Cr4Mn3 (I4/mmm, No. 139) was studied in r2SCAN, where its nearest neighbours (Cr–Cr) equals 2.60 Å and its nearest neighbours (Cr–Mn) equals 2.61 Å.

Within r²SCAN+rVV10, Rb2Ag2SnTe4 (Fmm2, No. 42) is found to have a nearest neighbours (Ag–Te) of 2.78 Å, a nearest neighbours (Sn–Te) of 2.78 Å and a nearest neighbours (Rb–Ag) of 3.64 Å.

ordered Li2Se0.5S0.5 (P4/mmm, No. 123) was studied in r2SCAN, where its nearest neighbours (Li–S) equals 2.50 Å and its nearest neighbours (Li–Se) equals 2.56 Å.

Ni(PF6)2 (P-1, No. 2) was studied in r²SCAN+U+rVV10, where its nearest neighbours (P–F) equals 1.55 Å and its nearest neighbours (Ni–F) equals 2.01 Å.